amorphous InGaZnO_x (In/Ga/Zn molar ratio 2/1/3), In atom (neighbours O at 2.17, 2.18, 2.20, 2.20, 2.20 and 2.26 Å; nearest metal Zn at 3.16 Å; 5.67 Å from the defect) at an O vacancy holding one H (charge 0; as H on metal; the missing O was bonded to 2 In and 1 Zn; nearest metals Zn at 1.8 Å, In at 2.1 Å, In at 2.3 Å, In at 3.4 Å and Zn at 3.4 Å) | HSE06 on r2SCAN geometries (remark: a learned potential made the glass; it may ionize in a larger cell; this form is never the stable one in HSE06) | s-orbital spin population in the atom's PAW sphere 0.003 electrons | l = 1 projected spin population in the atom's PAW augmentation sphere 0.002 electrons | d contribution to the atomic spin moment inside the PAW sphere 0.001 electrons